Calculated properties

Compound, Space group, Case, Theory, Remark, Result
Al2 Hf1 Ti2 Zn2, #12, +2.25% (001) biaxial strain, rMS-RPBEl, "doubtful: the average over energy may be far from the value at the Fermi level itself, and can even change the other way", average DOS within approximately ±0.4 eV of the Fermi level 0.731 states/eV per atom
Cd4 Pb1 Pd6 Sn1, #12, -, r²SCAN, -, average DOS within approximately ±0.4 eV of the Fermi level 0.366 states/eV per atom
Gd1 Sb2, #129, -, GGA-PBEsol, -, average DOS within approximately ±0.4 eV of the Fermi level 0.677 states/eV per atom; maximum site-projected spin moment 6.807 Bohr magnetons
Mo3 N7 Ti2 Zr2, #160, -, r²SCAN, -, average DOS within approximately ±0.4 eV of the Fermi level 0.494 states/eV per atom
Ca3 Co1 Mn2 Ru3 Sb6, #22, -, TM, doubtful, average DOS within approximately ±0.4 eV of the Fermi level 0.572 states/eV per atom; spin polarization ratio near the Fermi energy -8.84 %; maximum site-projected spin moment 2.970 Bohr magnetons
VSe2, P-3m1, spins alternating (10-11) planes, MS-PBEl, -, average DOS within approximately ±0.4 eV of the Fermi level 0.545 states/eV per atom; maximum site-projected spin moment 1.145 Bohr magnetons
LuFeSi, Pnma, -, GGA-PBEsol, -, average DOS within approximately ±0.4 eV of the Fermi level 0.985 states/eV per atom; G_H 66.81 GPa; polycrystalline Young's modulus (Hill) 173.0 GPa; Poisson's ratio ν_H in the Hill approximation 0.295; polycrystalline longitudinal sound velocity 4.944 km/s; transverse wave speed c_T in a polycrystalline solid 2.667 km/s
Ta12NiRh3, Fm-3, -, r²SCAN, -, average DOS within approximately ±0.4 eV of the Fermi level 0.692 states/eV per atom